Calculated properties

When a (010)-oriented surface of HfO2 (hafnia) in Pbcn, #60 (11.4 Å film) is calculated with DFT-PBEsol, the IP is 7.00 eV.